{"compound": "YZrGe", "space_group": "P4/nmm", "system": "(100) surface, 4.1 Å film", "method": "r2SCAN", "average nearest-neighbor distance ⟨d_NN⟩ [Å]": 2.799, "film thickness measured between the outermost atomic centers [Å]": 2.103, "smallest interatomic separation [Å]": 2.777}
{"compound": "Zr3Ga3Al", "system": "film with its surfaces parallel to the (100) planes, ca. 10 Å thick, in the ordered crystal's own setting, outermost Al sites occupied by In", "method": "PBEsol", "average nearest-neighbor distance ⟨d_NN⟩ [Å]": 2.655, "height difference Δz between the highest and lowest atoms [Å]": 9.998, "minimum distance d_min from a substitution site to any atom in the rest of the slab [Å]": 2.793}
{"compound": "Hf2Zr2TiN5", "space_group": "I4mm", "system": "(110) surface, 4.5 Å film", "method": "r2SCAN", "average nearest-neighbor distance ⟨d_NN⟩ [Å]": 2.156, "film thickness measured between the outermost atomic centers [Å]": 2.400, "smallest interatomic separation [Å]": 2.098}
{"compound": "La6ZnIn", "space_group": "I4/mmm", "system": "(100) surface, 7.9 Å film", "method": "r2SCAN", "average nearest-neighbor distance ⟨d_NN⟩ [Å]": 3.294, "film thickness measured between the outermost atomic centers [Å]": 5.719, "smallest interatomic separation [Å]": 3.182}
{"compound": "SnZrO3", "space_group": "R-3, No. 148", "system": "2D sheet, thickness 1 layer", "method": "r²SCAN+rVV10", "average nearest-neighbor distance ⟨d_NN⟩ [Å]": 2.108, "height difference Δz between the highest and lowest atoms [Å]": 4.389, "length of lattice vector a [Å]": 5.419}
{"compound": "Ga3P2As", "space_group": "C2/m, No. 12", "system": "(100) surface, 11.8 Å thick", "method": "r2SCAN", "average nearest-neighbor distance ⟨d_NN⟩ [Å]": 2.348, "film thickness measured between the outermost atomic centers [Å]": 10.41, "smallest interatomic separation [Å]": 2.215}
{"compound": "strontium arsenide (Sr3As2)", "space_group": "P-3m1, No. 164", "system": "(0001) surface, 13.5 Å thick", "method": "PBEsol", "average nearest-neighbor distance ⟨d_NN⟩ [Å]": 3.126, "film thickness measured between the outermost atomic centers [Å]": 10.76, "smallest interatomic separation [Å]": 3.067}
{"compound": "Pd2NiTe6", "space_group": "P-31m, No. 162", "system": "(10-10) surface, 11.9 Å thick", "method": "r2SCAN", "average nearest-neighbor distance ⟨d_NN⟩ [Å]": 2.591, "film thickness measured between the outermost atomic centers [Å]": 9.956, "smallest interatomic separation [Å]": 2.543}
{"compound": "TiCu2Al", "space_group": "P63/mmc", "system": "(10-10) surface, 7.1 Å film", "method": "r2SCAN", "average nearest-neighbor distance ⟨d_NN⟩ [Å]": 2.455, "film thickness measured between the outermost atomic centers [Å]": 5.639, "smallest interatomic separation [Å]": 2.356}
{"compound": "BaMg2Bi2", "space_group": "I4/mmm, No. 139", "system": "(101) surface, 17.6 Å thick", "method": "HSE06", "average nearest-neighbor distance ⟨d_NN⟩ [Å]": 3.067, "film thickness measured between the outermost atomic centers [Å]": 16.73, "smallest interatomic separation [Å]": 2.820}
{"compound": "Mo2AsS2", "space_group": "P21/m, No. 11", "system": "(010) surface, 6.3 Å thick", "method": "r2SCAN", "average nearest-neighbor distance ⟨d_NN⟩ [Å]": 2.333, "film thickness measured between the outermost atomic centers [Å]": 5.491, "smallest interatomic separation [Å]": 2.228}
{"compound": "CaTl2I4", "space_group": "C2/m, No. 12", "system": "(100) surface, 6.5 Å thick", "method": "PBEsol", "average nearest-neighbor distance ⟨d_NN⟩ [Å]": 3.120, "film thickness measured between the outermost atomic centers [Å]": 4.146, "smallest interatomic separation [Å]": 3.051}
{"compound": "Mg2Hf2Pt3", "space_group": "R-3m", "system": "(10-11) surface, 3.9 Å film", "method": "r2SCAN", "average nearest-neighbor distance ⟨d_NN⟩ [Å]": 2.531, "film thickness measured between the outermost atomic centers [Å]": 2.645, "smallest interatomic separation [Å]": 2.475}
{"compound": "LaCu3P2", "space_group": "C2/m", "system": "(100) surface, 13.2 Å film", "method": "PBEsol", "average nearest-neighbor distance ⟨d_NN⟩ [Å]": 2.419, "film thickness measured between the outermost atomic centers [Å]": 11.52, "smallest interatomic separation [Å]": 2.240}
{"compound": "Zr2Nb", "system": "film with its surfaces parallel to the (100) planes, roughly 8 Å in thickness, outermost Nb sites occupied by Mo", "method": "PBEsol", "average nearest-neighbor distance ⟨d_NN⟩ [Å]": 2.820, "height difference Δz between the highest and lowest atoms [Å]": 6.428, "minimum distance d_min from a substitution site to any atom in the rest of the slab [Å]": 2.522}
{"compound": "Hf3Ru2Pd", "space_group": "P4/mmm", "system": "(110) surface, 9.0 Å film", "method": "r2SCAN", "average nearest-neighbor distance ⟨d_NN⟩ [Å]": 2.710, "film thickness measured between the outermost atomic centers [Å]": 6.942, "smallest interatomic separation [Å]": 2.602}
{"compound": "IrCoNiAl3", "space_group": "Amm2, No. 38", "system": "(010) surface, 8.2 Å thick", "method": "r2SCAN", "average nearest-neighbor distance ⟨d_NN⟩ [Å]": 2.467, "film thickness measured between the outermost atomic centers [Å]": 6.322, "smallest interatomic separation [Å]": 2.419}
{"compound": "YCu4Zn2", "space_group": "I4/mmm, No. 139", "system": "(100) surface, 15.9 Å thick", "method": "r2SCAN", "average nearest-neighbor distance ⟨d_NN⟩ [Å]": 2.480, "film thickness measured between the outermost atomic centers [Å]": 15.00, "smallest interatomic separation [Å]": 2.371}
{"compound": "K2CdGeSe4", "space_group": "I-42m", "system": "(100) surface, 11.9 Å film", "method": "HSE06", "average nearest-neighbor distance ⟨d_NN⟩ [Å]": 2.660, "film thickness measured between the outermost atomic centers [Å]": 10.78, "smallest interatomic separation [Å]": 2.373}
{"compound": "TiNb2Ga2", "system": "film with its surfaces parallel to the (100) planes, ca. 14 Å thick, in the ordered crystal's own setting, outermost Ga sites occupied by Ge", "method": "PBEsol", "average nearest-neighbor distance ⟨d_NN⟩ [Å]": 2.573, "height difference Δz between the highest and lowest atoms [Å]": 12.23, "minimum distance d_min from a substitution site to any atom in the rest of the slab [Å]": 2.527}
{"compound": "InGa4P4As", "space_group": "R3m", "system": "(11-20) surface, 7.9 Å film", "method": "HSE06", "average nearest-neighbor distance ⟨d_NN⟩ [Å]": 2.368, "film thickness measured between the outermost atomic centers [Å]": 6.787, "smallest interatomic separation [Å]": 2.323}
{"compound": "RuRhAlSi", "space_group": "F-43m, No. 216", "system": "(110) surface, 8.3 Å thick", "method": "r2SCAN", "average nearest-neighbor distance ⟨d_NN⟩ [Å]": 2.486, "film thickness measured between the outermost atomic centers [Å]": 6.529, "smallest interatomic separation [Å]": 2.433}
{"compound": "Fe2Co3Pd3", "space_group": "P3m1, No. 156", "system": "(11-20) surface, 4.0 Å thick", "method": "PBEsol", "average nearest-neighbor distance ⟨d_NN⟩ [Å]": 2.397, "film thickness measured between the outermost atomic centers [Å]": 2.782, "smallest interatomic separation [Å]": 2.214}
{"compound": "K2LaReN4", "space_group": "I-4, No. 82", "system": "(100) surface, 12.1 Å thick", "method": "r2SCAN", "average nearest-neighbor distance ⟨d_NN⟩ [Å]": 2.120, "film thickness measured between the outermost atomic centers [Å]": 11.05, "smallest interatomic separation [Å]": 1.802}
{"compound": "Mo2RuCu", "space_group": "P4mm, No. 99", "system": "(110) surface, 6.7 Å thick", "method": "r2SCAN", "average nearest-neighbor distance ⟨d_NN⟩ [Å]": 2.559, "film thickness measured between the outermost atomic centers [Å]": 4.753, "smallest interatomic separation [Å]": 2.518}
{"compound": "Ba4In2O", "space_group": "I41/amd, No. 141", "system": "(001) surface, 22.8 Å thick", "method": "r2SCAN", "average nearest-neighbor distance ⟨d_NN⟩ [Å]": 2.963, "film thickness measured between the outermost atomic centers [Å]": 21.02, "smallest interatomic separation [Å]": 2.680}
{"compound": "lead monoxide (PbO)", "space_group": "P212121, No. 19", "system": "(001) surface, 13.0 Å thick", "method": "HSE06", "average nearest-neighbor distance ⟨d_NN⟩ [Å]": 2.186, "film thickness measured between the outermost atomic centers [Å]": 10.86, "smallest interatomic separation [Å]": 2.128}
{"compound": "BiSbSe2Te", "space_group": "R3m, No. 160", "system": "2D sheet, thickness 1 layer", "method": "r²SCAN+D3(BJ)", "average nearest-neighbor distance ⟨d_NN⟩ [Å]": 2.896, "height difference Δz between the highest and lowest atoms [Å]": 7.219, "length of lattice vector a [Å]": 4.155}
{"compound": "marcasite-type NiSe2", "space_group": "Pnnm", "system": "(001) surface, 3.6 Å film", "method": "r2SCAN", "average nearest-neighbor distance ⟨d_NN⟩ [Å]": 2.204, "film thickness measured between the outermost atomic centers [Å]": 1.749, "smallest interatomic separation [Å]": 2.204}
{"compound": "YCo2Si2", "space_group": "I4/mmm, No. 139", "system": "(100) surface, 7.7 Å thick", "method": "r2SCAN", "average nearest-neighbor distance ⟨d_NN⟩ [Å]": 2.359, "film thickness measured between the outermost atomic centers [Å]": 6.032, "smallest interatomic separation [Å]": 2.192}
{"compound": "NbNi2Sn", "system": "film with its surfaces parallel to the (110) planes, roughly 11 Å in thickness, outermost Sn sites occupied by Al", "method": "PBEsol", "average nearest-neighbor distance ⟨d_NN⟩ [Å]": 2.507, "height difference Δz between the highest and lowest atoms [Å]": 8.649, "minimum distance d_min from a substitution site to any atom in the rest of the slab [Å]": 2.469}
{"compound": "Co5CuGa4", "space_group": "P4/mmm, No. 123", "system": "(101) surface, 11.1 Å thick", "method": "r2SCAN", "remark": "doubtful", "average nearest-neighbor distance ⟨d_NN⟩ [Å]": 2.433, "film thickness measured between the outermost atomic centers [Å]": 10.53, "smallest interatomic separation [Å]": 2.382}